First-principles data

[VF₃(OH)(H₂O)₂] (solvent: water), distorted octahedral geometry, doublet spin state
functional: ωB97M-V/SMD//B3LYP-D4 with no outer waters
smallest V–F Wiberg bond index (WBI): 0.71
greatest Wiberg index W(V–F): 0.73
V–OH Wiberg bond index: 0.98
V–Ow Wiberg bond index (min): 0.21
maximum V–OH₂ Wiberg bond index: 0.26

Mo(110) slab with a p(2×1) array of O adatoms in threefold-coordinated hollows (½ monolayer), C atom (bonded to 3 H and O) of intact adsorbed MeOH, coverage 0.89 × 10¹⁴ cm⁻²
functional: r2SCAN on r2SCAN+rVV10 geometries
Q_Bader of C (ground state): 0.38 e
net Bader charge of the core-ionized carbon atom, core-hole charge included: -0.68 e
Bader electrons gained by the adsorbate upon core-hole creation (overestimates the charge transfer): 0.41